First-principles data

rev-vdW-DF2 predicts that SiHBr/Mo(110) (remark: some starts fell apart, so it may be short-lived) has a shortest bond from adsorbate Si to surface Mo of 2.46 Å, a shortest bond from adsorbate H to surface Mo of 1.84 Å, a Si-H bond length within the adsorbate of 1.71 Å and a Si-Br bond length within the adsorbate of 2.24 Å.